Computed values

Calculations on gaseous CdI2⁺ (doublet, cation of: cadmium diiodide) with ωB97X-D3(BJ) yield an E_ZPE of 0.030 eV.

Calculations on the V_Zr defect in zircon (ZrSiO4) (charge -4, atom: Zr with 8 O at 1.97 to 2.45 Å, 3.5 Å from the defect) with HSE06 ΔSCF on r²SCAN geometries (remark: such values missed their lab check, which had only other elements) yield a Zr 3d core-level binding energy shift from the defect-free crystal of -1.44 eV.

Calculations on the mean line of the regular Si atoms inside the amorphous SiO2 in a stack of SiO2 on (001) silicon (model 4) with PBEsol ΔSCF on HSE06 geometries (remark: one small model of the interface; includes this model's interface dipole) yield a Si 2p BE (vs. Si VBM, calibrated to one measured line) of 103.45 eV.

Calculations on an S atom (bonded to H and C, and to 2 W of the surface) of intact adsorbed EtSH on bare W(110) surface (coverage 0.88 per nm²) with r²SCAN ΔSCF on r²SCAN+rVV10 geometries (remark: not checked against measurements; at best metastable, as a reacted form is lower) yield a core-level S 2p3/2 binding-energy shift (relative to S bonded to H and C in gaseous EtSH, after adding the adsorbate-free surface's work function) of -0.15 eV, an initial-state part of the S 2p3/2 shift (relative to S bonded to H and C in gaseous EtSH, after adding the adsorbate-free surface's work function) of 3.17 eV and a final-state (screening) part of the S 2p3/2 shift (relative to S bonded to H and C in gaseous EtSH, after adding the adsorbate-free surface's work function) of -3.32 eV.

With ωB97M-V/SMD//B3LYP-D4, we obtain for the Si–Si cleavage step in silicon wet etching by aqueous HF/acetic acid (cluster model Si(SiH3)2(OH)-SiH3) (3 further explicit waters, etchant at 1 mol/L, its parts already together, associative path) (remark: this method missed its lab check) a ΔG of the reactant complex vs. separated reactants (25 °C) of 27.0 kJ mol⁻¹, a ΔG_TS1 relative to the sum of the isolated reactants (Si–F bond making, T = 25 °C) of 67.4 kJ mol⁻¹, a ΔG of the adduct intermediate with respect to the separate reactants at 25 °C of 57.2 kJ mol⁻¹, a free energy of the second transition state (Si–Si bond breaking with hydrogen transfer) with respect to the isolated reactants at 25 °C of 86.7 kJ mol⁻¹ and a Gibbs energy ΔG of the post-reactive complex relative to the reactants at infinite separation (25 °C) of -85.9 kJ mol⁻¹.

With ωB97M-V/SMD//B3LYP-D4, we obtain for the aqueous cleavage of the B-O bond of B(OH)2-OPO(OH)2 (a cluster model of borophosphosilicate glass) by OH⁻ (3 further explicit waters, etchant at 1 mol/L, associative path) (remark: this method missed its lab check) a free energy of activation ΔG_act (25 °C, max. rise from reactants or any prior minimum) of 23.8 kJ mol⁻¹ and a log10 k (Eyring, per bond, k in s⁻¹, 25 °C, 1 M etchant) of 8.6.

Calculations on the recoil ejection of NH from the surface of β-Si3N4(0001) with 6.0 Si-H and 6.0 NH per nm² (kick along the outward normal to the group NH as a whole, which has 2 N-Si bonds to the surface and whose N lies 1.22 Å below the highest atom, 1.50 nm² cell at 0 K, one trajectory after a recoil of 11.21 eV) with r²SCAN molecular dynamics yield a change in potential energy ΔU at t = 4.62 fs of 2.01 eV, a change in potential energy ΔU at t = 10.03 fs of 5.00 eV, a change in potential energy ΔU at t = 16.78 fs of 6.39 eV, a change in potential energy ΔU at t = 24.39 fs of 7.16 eV, a change in potential energy ΔU at t = 35.98 fs of 8.30 eV and a change in potential energy ΔU at t = 52.7 fs of 9.42 eV.

Calculations on the reaction Hf* + 4 F* + 4 Hacac(g) → Hf vacancy + Hf(acac)4(g) + 4 HF(g) at a top Hf atom (originally bonded to 6 F) on amorphous HfF4 (1.39 nm² cell) with r²SCAN+rVV10 (remark: this method missed its lab check on which materials etch; one site of one small amorphous model) yield an overall energy of reaction per atom etched of 2.95 eV.

Calculations on an O atom (bonded to 1 Ga and 3 Zn; 2.91 Å from the defect) at interstitial H (charge +1; as a hydroxyl; nearest metals Ga at 2.4 Å, Ga at 2.6 Å, Zn at 2.6 Å, Zn at 2.9 Å and Ga at 3.0 Å) in amorphous InGaZnO4 of low density (5.53 g/cm³) with HSE06 on r²SCAN geometries (remark: such values missed their lab check; a learned potential made the glass) yield an electric quadrupole coupling constant C_Q of the O-17 nucleus of -3.85 MHz.

With a collision-limit estimate on PBE0-D3(BJ), we obtain for the gas-phase reaction AlHMe2 → AlHMe + Me (remark: not checked against measurements) a log10 of the upper-bound first-order rate constant (s⁻¹) in the high-pressure limit at 200 °C of -18.6, a log10 of the upper-bound first-order rate constant (s⁻¹) in the high-pressure limit at 300 °C of -12.2 and a log10 of the upper-bound first-order rate constant (s⁻¹) in the high-pressure limit at 400 °C of -7.7.

Calculations on the gas-phase dissociation BMe(NH2) → BMe + NH2 with ωB97M-V//ωB97X-D3(BJ) (remark: not checked against measurements) yield an energy required to break the bond at T = 0 K of 4.49 eV.

Calculations on the band of the bend of OH bonded to Si (mixed with the motion of the slab's own bonds; Si-O stretch of OH bonded to Si; 2 modes per cell) at the reacting site before the step O-H* + Hf(MeCp)2Me(OMe) → O-Hf(MeCp)2(OMe)* + CH4 on (101) surface of α-cristobalite SiO2 with 4.9 Q³ silanols/nm² (1.6 nm² cell) with r²SCAN+rVV10 (remark: not checked against measurements) yield an infrared intensity per cell for polarization perpendicular to the surface of 2.3 km/mol.